| Compound | Symmetry | System | Method | Result |
|---|---|---|---|---|
| Rb2N2Cl | C2/m | (111) surface | r2SCAN+rVV10 | work function 1.5 eV |
| Y3VO6 | Cmc21 | (100) surface | DFT (r2SCAN) | surface energy 1.3 J/m2 |